Computed values

CaLa3Pt8 (R3m); r2SCAN; absorptive part of the interband relative permittivity at 0.5 eV: 52; absorptive part of the interband relative permittivity at 0.75 eV: 55; absorptive part of the interband relative permittivity at 1 eV: 44; absorptive part of the interband relative permittivity at 1.25 eV: 26; absorptive part of the interband relative permittivity at 1.5 eV: 29; absorptive part of the interband relative permittivity at 2 eV: 20
SrGeBi (Cmcm); r2SCAN+rVV10; absorptive part of the interband relative permittivity at 3 eV: 11; absorptive part of the interband relative permittivity at 5 eV: 7.5
K2Tl2Te2Se (C2/m); r2SCAN+rVV10; absorptive part of the interband relative permittivity at 0.5 eV: 12; absorptive part of the interband relative permittivity at 0.75 eV: 11; absorptive part of the interband relative permittivity at 1 eV: 14; absorptive part of the interband relative permittivity at 1.25 eV: 15; absorptive part of the interband relative permittivity at 1.5 eV: 8.7; absorptive part of the interband relative permittivity at 2 eV: 3.7
ordered Sc3GeTe0.5S1.5 (C2/m); r2SCAN; absorptive part of the interband relative permittivity at 0.5 eV: 5.0; absorptive part of the interband relative permittivity at 0.75 eV: 14; absorptive part of the interband relative permittivity at 1 eV: 13; absorptive part of the interband relative permittivity at 1.25 eV: 12; absorptive part of the interband relative permittivity at 1.5 eV: 12; absorptive part of the interband relative permittivity at 2 eV: 12
La2ScPt3Ge4 (P-4m2); r2SCAN; absorptive part of the interband relative permittivity at 3 eV: 12; absorptive part of the interband relative permittivity at 5 eV: 8.6
Pd6Pt2Al (P4_2/mnm); r2SCAN; absorptive part of the interband relative permittivity at 3 eV: 11; absorptive part of the interband relative permittivity at 5 eV: 5.2
Ba3Ta4O12 (Im-3m); r2SCAN; absorptive part of the interband relative permittivity at 0.5 eV: 6.8; absorptive part of the interband relative permittivity at 0.75 eV: 2.1; absorptive part of the interband relative permittivity at 1 eV: 0.61; absorptive part of the interband relative permittivity at 1.25 eV: 0.24; absorptive part of the interband relative permittivity at 1.5 eV: 0.12; absorptive part of the interband relative permittivity at 2 eV: 0.04
Ca2NiAl4Si2 (I4/mmm); r2SCAN; absorptive part of the interband relative permittivity at 0.5 eV: 19; absorptive part of the interband relative permittivity at 0.75 eV: 18; absorptive part of the interband relative permittivity at 1 eV: 14; absorptive part of the interband relative permittivity at 1.25 eV: 8.7; absorptive part of the interband relative permittivity at 1.5 eV: 9.2; absorptive part of the interband relative permittivity at 2 eV: 20
La6PtSe3S2 (C2/m); r2SCAN+rVV10; absorptive part of the interband relative permittivity at 0.5 eV: 55; absorptive part of the interband relative permittivity at 0.75 eV: 29; absorptive part of the interband relative permittivity at 1 eV: 22; absorptive part of the interband relative permittivity at 1.25 eV: 13; absorptive part of the interband relative permittivity at 1.5 eV: 7.4; absorptive part of the interband relative permittivity at 2 eV: 3.2
BaPt2Sb2 (P4/nmm); r2SCAN; absorptive part of the interband relative permittivity at 0.5 eV: 42; absorptive part of the interband relative permittivity at 0.75 eV: 27; absorptive part of the interband relative permittivity at 1 eV: 25; absorptive part of the interband relative permittivity at 1.25 eV: 22; absorptive part of the interband relative permittivity at 1.5 eV: 16; absorptive part of the interband relative permittivity at 2 eV: 12
IrPd2Pt3 (C2/m); r2SCAN; absorptive part of the interband relative permittivity at 0.5 eV: 247; absorptive part of the interband relative permittivity at 0.75 eV: 109; absorptive part of the interband relative permittivity at 1 eV: 64; absorptive part of the interband relative permittivity at 1.25 eV: 44; absorptive part of the interband relative permittivity at 1.5 eV: 34; absorptive part of the interband relative permittivity at 2 eV: 22
RhBi2 (C2/m); r2SCAN+rVV10; absorptive part of the interband relative permittivity at 0.5 eV: 50; absorptive part of the interband relative permittivity at 0.75 eV: 37; absorptive part of the interband relative permittivity at 1 eV: 35; absorptive part of the interband relative permittivity at 1.25 eV: 25; absorptive part of the interband relative permittivity at 1.5 eV: 25; absorptive part of the interband relative permittivity at 2 eV: 26
Ti2Co2Pt2ZnAl (P-4m2); r2SCAN; absorptive part of the interband relative permittivity at 3 eV: 21; absorptive part of the interband relative permittivity at 5 eV: 9.2
NbVW14 (Cmmm); r2SCAN; absorptive part of the interband relative permittivity at 0.5 eV: 22; absorptive part of the interband relative permittivity at 0.75 eV: 23; absorptive part of the interband relative permittivity at 1 eV: 29; absorptive part of the interband relative permittivity at 1.25 eV: 31; absorptive part of the interband relative permittivity at 1.5 eV: 30; absorptive part of the interband relative permittivity at 2 eV: 25
LiAg2Al (Fm-3m); r2SCAN; absorptive part of the interband relative permittivity at 3 eV: 11; absorptive part of the interband relative permittivity at 5 eV: 3.7
Y2IrSe (R-3m); r2SCAN; absorptive part of the interband relative permittivity at 3 eV: 8.6; absorptive part of the interband relative permittivity at 5 eV: 7.9
Ba3In4Ge4 (Immm); r2SCAN; absorptive part of the interband relative permittivity at 0.5 eV: 41; absorptive part of the interband relative permittivity at 0.75 eV: 37; absorptive part of the interband relative permittivity at 1 eV: 32; absorptive part of the interband relative permittivity at 1.25 eV: 30; absorptive part of the interband relative permittivity at 1.5 eV: 31; absorptive part of the interband relative permittivity at 2 eV: 21
Mg3Pt5 (Pbam); r2SCAN; absorptive part of the interband relative permittivity at 0.5 eV: 93; absorptive part of the interband relative permittivity at 0.75 eV: 63; absorptive part of the interband relative permittivity at 1 eV: 44; absorptive part of the interband relative permittivity at 1.25 eV: 39; absorptive part of the interband relative permittivity at 1.5 eV: 33; absorptive part of the interband relative permittivity at 2 eV: 22
Na2Cu2S3 (C2/m); r2SCAN; absorptive part of the interband relative permittivity at 3 eV: 1.6; absorptive part of the interband relative permittivity at 5 eV: 3.8
HfGa (Pbcm); r2SCAN; absorptive part of the interband relative permittivity at 0.5 eV: 44; absorptive part of the interband relative permittivity at 0.75 eV: 50; absorptive part of the interband relative permittivity at 1 eV: 35; absorptive part of the interband relative permittivity at 1.25 eV: 33; absorptive part of the interband relative permittivity at 1.5 eV: 27; absorptive part of the interband relative permittivity at 2 eV: 21
Ca5Pt3 (I4/mcm); r2SCAN; absorptive part of the interband relative permittivity at 0.5 eV: 56; absorptive part of the interband relative permittivity at 0.75 eV: 28; absorptive part of the interband relative permittivity at 1 eV: 30; absorptive part of the interband relative permittivity at 1.25 eV: 22; absorptive part of the interband relative permittivity at 1.5 eV: 16; absorptive part of the interband relative permittivity at 2 eV: 13
ScRu2Al (Imm2); r2SCAN; absorptive part of the interband relative permittivity at 0.5 eV: 15; absorptive part of the interband relative permittivity at 0.75 eV: 27; absorptive part of the interband relative permittivity at 1 eV: 40; absorptive part of the interband relative permittivity at 1.25 eV: 42; absorptive part of the interband relative permittivity at 1.5 eV: 33; absorptive part of the interband relative permittivity at 2 eV: 23
NbAu2Zn (P4/mmm); r2SCAN; absorptive part of the interband relative permittivity at 3 eV: 13; absorptive part of the interband relative permittivity at 5 eV: 9.2
CrNi2Ir (P4/mmm); r2SCAN; absorptive part of the interband relative permittivity at 3 eV: 21; absorptive part of the interband relative permittivity at 5 eV: 5.9